{"formula": "titanium tin fluoride TiSnF6", "sg": "P1, #1", "xc": "r²SCAN", "highest piezoelectric coupling k² for thickness-longitudinal vibration [%]": 25.5, "largest e33 over all crystal orientations [C/m2]": 1.56, "g33,max [mV m/N]": 244.2, "hydrostatic charge constant (dh) [pC/N]": 26.2, "maximum thickness-shear mode (TSM) coupling k² [%]": 30.1}